Simulation summary

clean (110)-oriented molybdenum surface, one impact of a neutral 50 eV Ar atom, incident at 90° to the surface plane, undeflected path 0.87 and 0.84 Å from Mo atoms at the top and 2.1 Å below it, respectively, target temperature 0 K, depth increasing inward from the highest host atom
functional: r2SCAN molecular dynamics
remark: one trajectory, not a mean
projectile nearest-neighbour distance after 0.8 fs: 4.21 Å
projectile nearest-neighbour distance after 5 fs: 3.58 Å
projectile nearest-neighbour distance after 9.2 fs: 2.95 Å
projectile nearest-neighbour distance after 13.4 fs: 2.34 Å
projectile nearest-neighbour distance after 17.7 fs: 1.76 Å
projectile nearest-neighbour distance after 23 fs: 1.45 Å

reconstructed F-terminated amorphous SiO2, one impact of a neutral 15 eV Ar atom, incident along the normal, aimed at a point 0.1 Å from the highest atom, which is F, on a line that passes 0.10 Å from F 0.8 Å above the top and 1.02 Å from Si 0.4 Å below the top, slab at 0 K, depths below the host's highest atom, negative above it
functional: r2SCAN molecular dynamics
remark: one trajectory, not a mean; a learned potential made the glass
projectile nearest-neighbour distance after 111.8 fs: 2.86 Å
projectile nearest-neighbour distance after 153.2 fs: 2.95 Å
projectile nearest-neighbour distance after 279.1 fs: 3.20 Å
projectile nearest-neighbour distance after 405.1 fs: 3.52 Å
projectile nearest-neighbour distance after 573.1 fs: 2.99 Å
projectile nearest-neighbour distance after 699.1 fs: 2.68 Å

Si0.5Ge0.5(100)-(2×1):Cl surface with one Cl bonded to each dimer atom, one impact of a neutral 50 eV Ar atom, impact at θ_i = 75°, aimed 1.85 Å off Cl lying 1.9 Å above the top and 1.08 Å off Cl lying 2.0 Å above the top, slab held at 0 K, depths counted downward from the highest host atom, negative above it
functional: r2SCAN molecular dynamics
remark: one trajectory, not a mean
projectile nearest-neighbour distance after 25.9 fs: 3.13 Å
projectile nearest-neighbour distance after 30.1 fs: 2.84 Å
projectile nearest-neighbour distance after 68.2 fs: 2.22 Å
projectile nearest-neighbour distance after 84.8 fs: 1.87 Å
projectile nearest-neighbour distance after 104 fs: 2.92 Å
projectile nearest-neighbour distance after 140.4 fs: 2.70 Å

bare TiN(100), one impact of a neutral 25 eV H atom, incident along the normal, on a line that passes 1.08 Å from N at the top and 1.12 Å from Ti 0.2 Å below the top, slab at 0 K, depths below the host's highest atom, negative above it
functional: r2SCAN molecular dynamics
remark: one trajectory, not a mean; leaves out the loss to the electrons, which may be larger
projectile nearest-neighbour distance after 68.5 fs: 1.21 Å

H-saturated Si(111) (one H per top Si) after 5.2 nm⁻² of exchange, Cl replacing H, one impact of a neutral 50 eV Ar atom, normally incident, aimed 1.16 Å from Cl at height 2.0 Å and 1.16 Å from Si at depth 0.1 Å, substrate temperature 0 K, depths relative to the highest substrate atom, negative above it
functional: r2SCAN molecular dynamics
remark: one trajectory, not a mean
projectile nearest-neighbour distance after 23.3 fs: 1.82 Å
projectile nearest-neighbour distance after 28.7 fs: 2.45 Å
projectile nearest-neighbour distance after 77.5 fs: 1.84 Å
projectile nearest-neighbour distance after 195.4 fs: 2.53 Å
projectile nearest-neighbour distance after 332.3 fs: 3.50 Å
projectile nearest-neighbour distance after 443.6 fs: 3.46 Å

fluorinated (-111) surface of monoclinic HfO2 with 18.3 fluorine atoms per square nanometer, one impact of a neutral 25 eV Kr atom, at normal incidence onto a 0 K slab, aimed 0.1 Å from the highest Hf, flight line 0.54 Å from F (1.8 Å above the top) and 0.10 Å from Hf (at the top), depth below the top host atom, heights above it negative
functional: r2SCAN molecular dynamics
remark: one trajectory, not a mean
projectile nearest-neighbour distance after 1.3 fs: 3.35 Å
projectile nearest-neighbour distance after 9.8 fs: 2.71 Å
projectile nearest-neighbour distance after 18.4 fs: 2.12 Å
projectile nearest-neighbour distance after 29.1 fs: 1.79 Å
projectile nearest-neighbour distance after 41.1 fs: 2.37 Å
projectile nearest-neighbour distance after 56.6 fs: 2.13 Å

monolayer of WSe2, one impact of a neutral 25 eV Ar atom, incident along the normal, on a line that passes 0.51 Å from Se at the top and 1.48 Å from W 1.7 Å below the top, slab at 0 K, depths below the host's highest atom, negative above it
functional: r2SCAN molecular dynamics
remark: one trajectory, not a mean
projectile nearest-neighbour distance after 1.2 fs: 3.85 Å
projectile nearest-neighbour distance after 7.1 fs: 3.21 Å
projectile nearest-neighbour distance after 13 fs: 2.58 Å
projectile nearest-neighbour distance after 19.3 fs: 1.97 Å
projectile nearest-neighbour distance after 27.1 fs: 1.60 Å
projectile nearest-neighbour distance after 28.8 fs: 1.64 Å

rearranged NH2/NH-functionalized a-Si3N4 surface, one impact of a neutral 25 eV He atom, perpendicular incidence, aimed 0.1 Å off the highest Si atom, path 0.60 Å from H (0.7 Å above the top) and 0.66 Å from N (at the top), substrate at 0 K, depths from the host's highest atom, positive downward, negative above
functional: r2SCAN molecular dynamics
remark: one trajectory, not a mean; a learned potential made the glass
projectile nearest-neighbour distance after 10.8 fs: 1.30 Å
projectile nearest-neighbour distance after 13.3 fs: 1.81 Å
projectile nearest-neighbour distance after 23.3 fs: 1.94 Å
projectile nearest-neighbour distance after 32.9 fs: 1.94 Å
projectile nearest-neighbour distance after 44.9 fs: 2.39 Å
projectile nearest-neighbour distance after 54.5 fs: 3.23 Å

adsorbate-free amorphous InGaZnO4, one impact of a neutral 35 eV Ar atom, θ_i = 0°, aim point 0.1 Å off the centre of the largest gap between the top atoms, impact parameters 1.13 Å to O (1.8 Å below the top) and 1.83 Å to Zn (2.4 Å below the top), T = 0 K, depth zero at the host's topmost atom and positive inward
functional: r2SCAN molecular dynamics
remark: one trajectory, not a mean; a learned potential made the glass
projectile nearest-neighbour distance after 351 fs: 3.78 Å

WS2 (monolayer), one impact of a neutral 25 eV Ar atom, arriving at 90° to the surface plane, directed at a point 0.1 Å from the center of the broadest gap among the uppermost atoms, line of approach 1.73 and 1.87 Å from two top sulfur atoms, target at 0 K, depths beneath the host's outermost atom, negative toward the vacuum
functional: r2SCAN molecular dynamics
remark: one trajectory, not a mean
projectile nearest-neighbour distance after 1.2 fs: 3.70 Å
projectile nearest-neighbour distance after 7.1 fs: 3.14 Å
projectile nearest-neighbour distance after 13.1 fs: 2.63 Å
projectile nearest-neighbour distance after 19.3 fs: 2.22 Å
projectile nearest-neighbour distance after 26.5 fs: 2.01 Å
projectile nearest-neighbour distance after 39.7 fs: 2.22 Å

clean (100)-oriented tungsten surface, one impact of a neutral 25 eV He atom, 0° off-normal, 0 K slab, initial line of flight 1.45 and 1.70 Å from two W atoms of the top layer, depth z positive into the slab from the outermost host atom
functional: r2SCAN molecular dynamics
remark: one trajectory, not a mean
projectile nearest-neighbour distance after 13.1 fs: 1.09 Å
projectile nearest-neighbour distance after 31.6 fs: 1.39 Å
projectile nearest-neighbour distance after 49.7 fs: 1.55 Å
projectile nearest-neighbour distance after 67.6 fs: 1.68 Å
projectile nearest-neighbour distance after 82.5 fs: 3.82 Å